At the r2SCAN+D3(BJ) level, C7H3ClN2O2 in P-1 (-1.6% uniaxial strain along [010]) shows an elastic strain energy of 0.102 meV/atom and a σ_uniaxial (tensile > 0) of -0.121 GPa.